First-principles data

According to r2SCAN+SOC + Boltzmann transport with a constant relaxation time, tetragonal Nb4CoSi (No. 124) (r2SCAN structure) (remark: the same calculation in r2SCAN missed its lab check on Hall coefficients for a constant mean free path; a component's sign depends on the scattering that is assumed) has an ordinary weak-field Hall coefficient at 295 K (negative if electron-like) (field along a) of 2.73 ×10⁻¹⁰ m³/C, an ordinary weak-field Hall coefficient at 295 K (negative if electron-like) (field along c) of 2.01 ×10⁻¹⁰ m³/C and an ordinary weak-field Hall coefficient at 295 K (negative if electron-like) (averaged over directions) of 2.49 ×10⁻¹⁰ m³/C. At the r2SCAN+SOC + Boltzmann transport with a constant relaxation time level, hexagonal LuNiPb (No. 189) (r2SCAN structure) (remark: the same calculation in r2SCAN missed its lab check on Hall coefficients for a constant mean free path; so anisotropic that a polycrystal's value can lie far from the mean) shows an ordinary weak-field Hall coefficient at 295 K (negative if electron-like) (field along a) of -0.645 ×10⁻¹⁰ m³/C, an ordinary weak-field Hall coefficient at 295 K (negative if electron-like) (field along c) of 30.6 ×10⁻¹⁰ m³/C and an ordinary weak-field Hall coefficient at 295 K (negative if electron-like) (averaged over directions) of 9.76 ×10⁻¹⁰ m³/C. At the LAK + Boltzmann transport with a constant mean free path level, RhGa3 (P42/mnm) (r2SCAN structure) (remark: the same calculation in r2SCAN missed its lab check; a component's sign depends on the scattering that is assumed) shows an ordinary weak-field Hall coefficient at 295 K (negative if electron-like) (field along a) of 6.01 ×10⁻¹⁰ m³/C, an ordinary weak-field Hall coefficient at 295 K (negative if electron-like) (field along c) of -28.3 ×10⁻¹⁰ m³/C and an ordinary weak-field Hall coefficient at 295 K (negative if electron-like) (averaged over directions) of -5.41 ×10⁻¹⁰ m³/C. At the LAK + Boltzmann transport with a constant mean free path level, orthorhombic ScPdZn (No. 63) (r2SCAN structure, axes a < c < b) (remark: the same calculation in r2SCAN missed its lab check; the mean Hall coefficient's sign depends on the scattering that is assumed) shows an ordinary weak-field Hall coefficient at 295 K (negative if electron-like) (field along a) of 0.748 ×10⁻¹⁰ m³/C, an ordinary weak-field Hall coefficient at 295 K (negative if electron-like) (field along b) of 0.780 ×10⁻¹⁰ m³/C, an ordinary weak-field Hall coefficient at 295 K (negative if electron-like) (field along c) of 0.162 ×10⁻¹⁰ m³/C and an ordinary weak-field Hall coefficient at 295 K (negative if electron-like) (averaged over directions) of 0.563 ×10⁻¹⁰ m³/C. According to r2SCAN + Boltzmann transport with a constant relaxation time, WBe12 (I4/mmm) (r2SCAN structure) (remark: this method missed its lab check on Hall coefficients for a constant mean free path; a component's sign depends on the scattering that is assumed) has an ordinary weak-field Hall coefficient at 295 K (negative if electron-like) (field along a) of 3.10 ×10⁻¹⁰ m³/C, an ordinary weak-field Hall coefficient at 295 K (negative if electron-like) (field along c) of 11.0 ×10⁻¹⁰ m³/C and an ordinary weak-field Hall coefficient at 295 K (negative if electron-like) (averaged over directions) of 5.72 ×10⁻¹⁰ m³/C. According to LAK + Boltzmann transport with a constant mean free path, orthorhombic Ba2Bi3 (No. 71) (r2SCAN structure, axes a < b < c) (remark: the same calculation in r2SCAN missed its lab check; without dispersion, so weakly bound layers or chains may lie too far apart; a component's sign depends on the scattering that is assumed; so anisotropic that a polycrystal's value can lie far from the mean) has an ordinary weak-field Hall coefficient at 295 K (negative if electron-like) (field along a) of 4.73 ×10⁻¹⁰ m³/C, an ordinary weak-field Hall coefficient at 295 K (negative if electron-like) (field along b) of 27.5 ×10⁻¹⁰ m³/C, an ordinary weak-field Hall coefficient at 295 K (negative if electron-like) (field along c) of 7.80 ×10⁻¹⁰ m³/C and an ordinary weak-field Hall coefficient at 295 K (negative if electron-like) (averaged over directions) of 13.3 ×10⁻¹⁰ m³/C. At the r2SCAN + Boltzmann transport with a constant relaxation time level, orthorhombic ZrMoGe (No. 62) (r2SCAN structure, axes b < a < c) (remark: this method missed its lab check on Hall coefficients for a constant mean free path; a component's sign depends on the scattering that is assumed) shows an ordinary weak-field Hall coefficient at 295 K (negative if electron-like) (field along a) of -0.378 ×10⁻¹⁰ m³/C, an ordinary weak-field Hall coefficient at 295 K (negative if electron-like) (field along b) of -5.77 ×10⁻¹⁰ m³/C, an ordinary weak-field Hall coefficient at 295 K (negative if electron-like) (field along c) of 0.251 ×10⁻¹⁰ m³/C and an ordinary weak-field Hall coefficient at 295 K (negative if electron-like) (averaged over directions) of -1.97 ×10⁻¹⁰ m³/C. According to PBEsol + Boltzmann transport with a constant mean free path, hexagonal BaZnGe (No. 194) (r2SCAN structure) (remark: the same calculation in r2SCAN missed its lab check; the mean Hall coefficient's sign depends on the scattering that is assumed; so anisotropic that a polycrystal's value can lie far from the mean) has an ordinary weak-field Hall coefficient at 295 K (negative if electron-like) (field along a) of -20.5 ×10⁻¹⁰ m³/C, an ordinary weak-field Hall coefficient at 295 K (negative if electron-like) (field along c) of 7.95 ×10⁻¹⁰ m³/C and an ordinary weak-field Hall coefficient at 295 K (negative if electron-like) (averaged over directions) of -11.0 ×10⁻¹⁰ m³/C. At the r2SCAN + Boltzmann transport with a constant mean free path level, rocksalt zirconium(III) nitride (No. 225) (r2SCAN structure) (remark: this method missed its lab check) shows an ordinary weak-field Hall coefficient at 295 K (negative if electron-like) of -1.24 ×10⁻¹⁰ m³/C. According to LAK + Boltzmann transport with a constant mean free path, AgAuCd2 (Fm-3m) (r2SCAN structure) (remark: the same calculation in r2SCAN missed its lab check; the lattice has imaginary phonons at 295 K in one or more functionals) has an ordinary weak-field Hall coefficient at 295 K (negative if electron-like) of 0.556 ×10⁻¹⁰ m³/C. According to PBEsol + Boltzmann transport with electron-phonon scattering, cubic Li3Pd (No. 225) (remark: the same calculation in r2SCAN missed its lab check on Hall coefficients for a constant mean free path) has an ordinary weak-field Hall coefficient at 295 K (negative if electron-like) of 0.827 ×10⁻¹⁰ m³/C and a phonon-limited Hall mobility at 295 K of 8.3 cm²/(V s). According to LAK + Boltzmann transport with a constant relaxation time, orthorhombic Mo3CoB3 (No. 63) (r2SCAN structure, axes a < b < c) (remark: the same calculation in r2SCAN missed its lab check on Hall coefficients for a constant mean free path; a component's sign depends on the scattering that is assumed) has an ordinary weak-field Hall coefficient at 295 K (negative if electron-like) (field along a) of 4.41 ×10⁻¹⁰ m³/C, an ordinary weak-field Hall coefficient at 295 K (negative if electron-like) (field along b) of -0.922 ×10⁻¹⁰ m³/C, an ordinary weak-field Hall coefficient at 295 K (negative if electron-like) (field along c) of -3.49 ×10⁻¹⁰ m³/C and an ordinary weak-field Hall coefficient at 295 K (negative if electron-like) (averaged over directions) of 0.001 ×10⁻¹⁰ m³/C. According to PBEsol + Boltzmann transport with electron-phonon scattering, hcp elemental cadmium (remark: the same calculation in r2SCAN missed its lab check on Hall coefficients for a constant mean free path) has an ordinary weak-field Hall coefficient at 295 K (negative if electron-like) (field along a) of 0.548 ×10⁻¹⁰ m³/C, an ordinary weak-field Hall coefficient at 295 K (negative if electron-like) (field along c) of 1.88 ×10⁻¹⁰ m³/C, an ordinary weak-field Hall coefficient at 295 K (negative if electron-like) (averaged over directions) of 0.991 ×10⁻¹⁰ m³/C and a phonon-limited Hall mobility at 295 K (from the means over directions) of 13 cm²/(V s). According to r2SCAN + Boltzmann transport with a constant mean free path, orthorhombic Fe3Al2Si4 (No. 63) (r2SCAN structure, axes a < c < b) (remark: this method missed its lab check; so anisotropic that a polycrystal's value can lie far from the mean; numerically unsure, as it hardly conducts in one direction) has an ordinary weak-field Hall coefficient at 295 K (negative if electron-like) (field along a) of 72.5 ×10⁻¹⁰ m³/C, an ordinary weak-field Hall coefficient at 295 K (negative if electron-like) (field along b) of 4.35 ×10⁻¹⁰ m³/C, an ordinary weak-field Hall coefficient at 295 K (negative if electron-like) (field along c) of 6.00 ×10⁻¹⁰ m³/C and an ordinary weak-field Hall coefficient at 295 K (negative if electron-like) (averaged over directions) of 27.6 ×10⁻¹⁰ m³/C. According to r2SCAN + Boltzmann transport with a constant relaxation time, cubic Au2HfAl (No. 225) (r2SCAN structure) (remark: this method missed its lab check on Hall coefficients for a constant mean free path; the lattice has imaginary phonons at 295 K in one or more functionals) has an ordinary weak-field Hall coefficient at 295 K (negative if electron-like) of -3.79 ×10⁻¹⁰ m³/C. According to HSE06 + Boltzmann transport with a constant relaxation time, monoclinic BaRh2Si2 (No. 14) (r2SCAN structure, axes b < c < a) (remark: the same calculation in r2SCAN missed its lab check on Hall coefficients for a constant mean free path; the mean Hall coefficient's sign depends on the scattering that is assumed; so anisotropic that a polycrystal's value can lie far from the mean) has an ordinary weak-field Hall coefficient at 295 K (negative if electron-like) (averaged over directions) of -0.144 ×10⁻¹⁰ m³/C.